Calculations on W2Mo2S7Se (space group Pm) (-3% uniaxial strain along [010], other dimensions held) with PBE+D3(BJ) yield an average distance from each atom to its closest neighbor of 2.398 Å, a minimum first-shell distance around W of 2.385 Å and a first-shell W bond distance (max.) of 2.514 Å.

With r²SCAN, we obtain for ThOs2B2 (space group Fddd) (remark: without LO-TO splitting) a top zone-centre optical mode of 804 1/cm.

With GGA-PBEsol, we obtain for Mg2SnTiO6 (space group P4/mmm) an electron effective mass of 0.29 m₀.

Calculations on tungsten(VI) sulfide (space group Pm-3m) (+2.4% biaxial strain in the (111) plane, other dimensions held) with rev-vdW-DF2 (remark: without LO-TO splitting) yield a top zone-centre optical mode of 329 1/cm.

Calculations on Mg2Zn3O5 (space group R3m) with MACE-MPA-0 (machine-learned potential) yield a mean atomic volume of 12 Å³/atom.

With HSE, we obtain for a free-standing 2D crystal of BiSbS3 (remark: doubtful) an electron affinity χ of 5.2 eV.

With GGA-PBEsol, we obtain for Y2HfGeO7 (space group Cm) (+1.6% uniaxial strain along [010]) a static relative permittivity of 10.

With SevenNet-l3i5 (machine-learned potential), we obtain for Ti3Hf3C4Si2 (space group P3m1) a formation energy of -0.9 eV/atom.

Calculations on WVS3Se (space group P3m1) (+2% uniaxial strain along [11-20]) with HSE03 yield a highest spin moment of any atom of 1.011 Bohr magnetons.

With SevenNet-0+D3(BJ) (machine-learned potential), we obtain for LaLuAl2O6 (space group I-42m) a mean atomic volume of 10 Å³/atom.

Calculations on Zn7S4Se3 (space group R3m) (-1.2% biaxial strain in the (0001) plane) with optB88-vdW yield an E_strained − E_unstrained of 2.196 meV per atom and a mean in-plane normal stress in the tension-positive convention of -1.467 GPa.

Measurements on LaSb (NaCl type, Fm-3m) at ambient pressure find a = 6.488 Å. Calculations on NaCl-type lanthanum monoantimonide (at 0.5 GPa) with r²SCAN yield a lattice constant a of 6.541 Å, a mass density of 6.186 g/cm³, an average distance from each atom to its closest neighbor of 3.271 Å, a minimum first-shell distance around La of 3.271 Å, a first-shell La bond distance (max.) of 3.271 Å and a volume change of -0.887 %.

With SevenNet-l3i5 (machine-learned potential), we obtain for CuInSn (space group P3m1) a mean atomic volume of 22 Å³/atom.

Calculations on CdHgS2 (space group R3m) (+1% uniaxial strain along [11-20], other dimensions held) with HSE06@PBE yield a calculated bandgap energy of 0.9 eV.

Calculations on CaBi2Pb (space group P4/mmm) with GGA-PBEsol yield a mean density of states in a window of roughly ±0.2 eV centred on E_F of 0.597 states/eV per atom, a G_Hill of 11.03 GPa, a polycrystalline Young's modulus (Hill) of 30.71 GPa, an elastic stiffness constant C11 of 57.74 GPa, an elastic stiffness constant C12 of 40.94 GPa and an elastic stiffness constant C13 of 42.62 GPa.

With GGA-PBEsol, we obtain for Ta2NbCo9 (space group P-3m1) (+3% uniaxial strain along [11-20], other dimensions held) a mean density of states in a window of roughly ±0.4 eV centred on E_F of 1.145 states/eV per atom, an E_strained − E_unstrained of 14.44 meV per atom and a σ (uniaxial, tension positive) of 12.97 GPa.

Calculations on W4S7Se (space group P3m1) (+2.4% uniaxial strain along [1-100]) with PBE0@PBE yield a calculated bandgap energy of 1.8 eV.

With PET-OMAD-S (machine-learned potential), we obtain for a free-standing 2D crystal of carbon (-2% uniaxial strain in its plane, at right angles to a shortest lattice vector) a lowest Γ-point phonon frequency excluding acoustic modes (imaginary reported as negative) of 868.8 1/cm.

With LDA, we obtain for WMo2N3 (space group P-6m2) (-3% uniaxial strain along [0001], other dimensions held) a mean density of states in a window of roughly ±0.4 eV centred on E_F of 0.420 states/eV per atom.

With optB88-vdW, we obtain for TaMoS2Te2 (space group P3m1) a calculated bandgap energy of 0.0 eV.

With GGA-PBE, we obtain for marcasite-type FeP2 (space group Pnnm) a θ_D from the mean sound velocity of 770.1 K.

Calculations on ScInGaN3 (space group P3m1) with GGA-PBEsol yield a calculated bandgap energy of 1.5 eV.

Calculations on InTl4AlSb6 (space group Cm) with GGA-PBE yield a mass density of 6.322 g/cm³, an average distance from each atom to its closest neighbor of 2.842 Å, a lattice constant a of 15.62 Å, a cell length b of 4.711 Å, a unit-cell edge length c of 13.34 Å and an angle between the a and c axes of the conventional cell of 115.3 degrees.

Calculations on PbZnSeTe (space group R3m) with LDA yield a mean atomic volume of 32 Å³/atom.

With PET-OMat-S (machine-learned potential), we obtain for Rb2AuInI6 (space group P4/mmm) a lowest Γ-point phonon frequency excluding acoustic modes (imaginary reported as negative) of 11.19 1/cm.

With LDA, we obtain for Sn3SiO8 (space group Cmmm) (remark: doubtful: it includes the strain energy of another functional's geometry) a formation energy of -2.2 eV/atom.

Measurements on Ta2O5 (phase not stated) find a band gap of 4.2 eV (300 K). With PBE0@PBE, we obtain for Ta2O5 (space group Pmm2) a calculated bandgap energy of 4.5 eV.

With GGA-PBEsol, we obtain for GaAl4Sb5 (space group Imm2) (-2.25% biaxial strain in the (010) plane) an E_strained − E_unstrained of 10.24 meV per atom and a mean in-plane normal stress in the tension-positive convention of -2.504 GPa.

Calculations on KYHf2S6 (space group Amm2) with WC (remark: doubtful: it includes the strain energy of another functional's geometry) yield a formation energy of -1.6 eV/atom.

With HSE, we obtain for RuFeCTe (space group Pmn2_1) (remark: not the ground state) a total magnetic moment per atom of 0.6 μ_B/atom.

Calculations on BaPd2PSb (space group P4mm) (-2% biaxial strain in the (001) plane) with GGA-PBE yield a lattice constant a of 4.320 Å, a unit-cell edge length c of 6.292 Å, a mass density of 7.113 g/cm³, an average distance from each atom to its closest neighbor of 2.694 Å, a minimum first-shell distance around Sb of 2.742 Å and a first-shell Sb bond distance (max.) of 2.783 Å.

Calculations on Al4AsPS3 (space group P-6m2) with GGA-PBE yield a formation energy of -0.5 eV/atom.